{"formula": "tetragonal Mg2Bi", "sg": "P4/nmm", "xc": "the learned potential PET-MAD, at its own relaxed structure and not DFT's", "equilibrium volume predicted by a machine-learned interatomic potential [Å³/atom]": 25.72, "formation energy from a machine learning potential at its own optimized geometries [eV atom⁻¹]": -0.189, "energy relative to competing phases from a machine-learning potential at its own optimized geometries [meV atom⁻¹]": 94}
{"formula": "Cu2TiSe3", "sg": "P21/m", "xc": "the learned potential PET-MAD, at its own relaxed structure and not DFT's", "equilibrium volume predicted by a machine-learned interatomic potential [Å³/atom]": 20.24, "formation energy from a machine learning potential at its own optimized geometries [eV atom⁻¹]": -0.724, "energy relative to competing phases from a machine-learning potential at its own optimized geometries [meV atom⁻¹]": 49}